Computed values

HSE06 predicts that Lu-site Y in cubic lutetium stannate (Fd-3m) (1 of 8 replaced) has a calculated largest spacing between adjacent energy levels near the Fermi level of 4.437 eV and a calculated HOMO-LUMO energy gap ΔE_HL of 4.437 eV.